First-principles data

According to r²SCAN, As on C's site in 3C-SiC [F-43m] has a Bader charge of the As atom (defect charge +1) of -2.04 e.
According to r2SCAN on r2SCAN+rVV10 geometries, a slab model of the orthorhombic Pca21 HfO2 (111) surface (free-standing, 5 cation layers) (polar axis along c, 1 O per surface replaced by 2 Cl each, per 45 Å² cell) (remark: not checked against measurements) has an energy of the crystal that it was cut from relative to the bulk monoclinic (P21/c) phase of 61.7 meV per cation and a vacuum level at the polarization's positive face minus that at its negative face of -2.05 eV.